Computed values

We ran PBE+D3(BJ) on an I_Te center (next to 3 In) in ordered In0.75Ga0.25Te0.5Se0.5 in P3m1, no. 156 (dopant: I, 25%) and found that its mean distance between the dopant and its 3 nearest neighbours is 3.109 Å and its relative change in mean atomic volume is -1.024 %.
When a Cl_B center (site 3 of 3) in ω-WB2 (dopant: Cl, 12.5%) is calculated with DFT-PBE, the mean distance between the dopant and its 3 nearest neighbours is 2.549 Å.